Simulation summary

crystal, symmetry, case, functional, remark, a_iso(¹¹B) [MHz], b(¹¹B) (A∥ = a + 2b) [MHz]
BN, "F-43m, no. 216", "Cr_B, charge -1, spin 2, about Cs symmetry, nucleus: B with 4 N at 1.49 to 1.59 Å, 2.6 Å from the atom with the most spin, mean of 4 alike", r2SCAN on HSE06 geometries, in a test radical the isotropic part was over 25% off the all-electron value, 3.09, 1.20